Computed values

According to ωB97M-V without VV10//ωB97X-D3(BJ), gaseous Ga(OH) (name: hydroxogallium) has a dipole moment of 1.46 D.

At the ωB97M-V without VV10//ωB97X-D3(BJ) level, gaseous SiCl(OMe)2 (name: chlorodimethoxosilicon) shows a dipole moment of 0.65 D.

According to PBE0-D3(BJ), gaseous HfF2 has a dipole moment of 1.09 D, an orbital energy of the HOMO of -5.82 eV, a theoretical HOMO–LUMO gap of 3.48 eV, a ZPE of 8.6 kJ/mol, a standard entropy S° at 298 K of 287 J/(mol K) and an ω of the strongest IR band (harmonic) of 661 cm^-1.

At the PBE0-D3(BJ) level, gaseous [Ga(NEtMe)3]2 shows a dipole moment of 0.36 D, an orbital energy of the HOMO of -5.48 eV, a theoretical HOMO–LUMO gap of 5.20 eV, a ZPE of 1749.7 kJ/mol, a standard entropy S° at 298 K of 925 J/(mol K) and an ω of the strongest IR band (harmonic) of 2956 cm^-1.